Simulation summary

Formula & Space group & System & Method & Result \\
\hline
AuAsO4 & C2/c & - & HSE & calculated E$_{g}$ (direct) 3.77 eV; calculated band gap in the presence of spin-orbit coupling 3.74 eV \\
triclinic CuGa$_{7}$Si$_{8}$O$_{28}$ & P1, #1 & without spin polarization & r²SCAN & formation energy per atom -2.5 eV/atom \\
chalcopyrite copper gallium selenide & I-42d, #122 & - & DD-RSH-CAM with spin-orbit coupling & calculated lowest direct band-to-band transition energy minus band gap in DD-RSH-CAM 0.00 eV \\
Ag3NbTe4 & P-43m & - & r2SCAN+rVV10 & volume 32 Å^3/atom \\
orthorhombic Y$_{3}$GaO & Cmcm, #63 & - & r²SCAN & Wulff shape elongation 1.08; Wulff shape flatness 1.02; percentage area of the main crystallographic form in the equilibrium habit 17 %; average surface energy of the equilibrium crystal shape 1.132 J m⁻²; formation energy of a 5 nm nanoparticle -1.395 eV/atom; equilibrium morphology sphericity 0.96 \\
Sc3SnC & Pm-3m & - & GGA-PBEsol & density 4.90 g/cm³; ΔE vs. competing phases -134 meV/atom; N(E$_{F}$) 0.51 per eV per atom \\
tetragonal TiTaC$_{2}$ & P4/mmm, #123 & single silicon impurity atom & r²SCAN & heat of solution of silicon on the carbon sublattice 2.77 eV; heat of solution of silicon on the carbon sublattice at the solubility limit 3.24 eV; volume change per Si atom substituting for C 10.4 Å^3 \\
(112) tetragonal La$_{2}$Ni$_{4}$GeSb$_{3}$ surface & P-4m2, #115 & - & the study of adsorption in HSE06 (starting from r2SCAN's structures) & ΔE_H* (HSE06) -0.37 eV; E$_{ads}$ of CO (HSE06) -1.621 eV; difference in adsorption energy (H minus CO) at the HSE06 level 1.26 eV \\